First-principles data

Rb3Au3Sb2 (R-3m, No. 166), (01-15) surface plane, outermost layer a half layer of Au, subsurface Sb by r2SCAN+rVV10 → surface energy γ 0.50 J/m2
MgPdF6 (R-3), (01-12) surface, ending in F over 2 F by DFT (r2SCAN) → surface energy γ 0.44 J/m2
C12H10O2PbS2 (P2_1/c, No. 14), (102) surface plane, outermost layer a half layer of H, subsurface a half layer of H, a half layer of HC, a half layer of C, a half layer of CS, a half layer of C, a half layer of C, a half layer of O, a half layer of PbH2C2, a half layer of O, a half layer of C, a half layer of C, a half layer of CS, a half layer of C, a half layer of HC, a half layer of H, a half layer of H and H by r2SCAN+rVV10 → surface energy γ 0.25 J/m2
ThTe (thorium monotelluride) (Pm-3m, No. 221), (111) surface plane, outermost layer a half layer of Te, subsurface Th by r2SCAN+rVV10 → surface energy γ 1.26 J/m2
SrGe2O5 (C2/c), (110) surface, ending in O over Sr by DFT (r2SCAN) → surface energy γ 0.98 J/m2
SrV(BO3)2 (P-1, No. 2), (100) surface plane, outermost layer a half layer of O, subsurface B, O, a half layer of O and SrV by r2SCAN+U → surface energy γ 0.73 J/m2
CsSmSiS4 (P2_12_12_1, No. 19), (001) surface plane, outermost layer Cs, subsurface S by r2SCAN+rVV10 → surface energy γ 0.25 J/m2
CaFe4O6 (Cmcm, No. 63), (001) surface plane, outermost layer a half layer of O, subsurface Fe by r2SCAN+U → surface energy γ 1.17 J/m2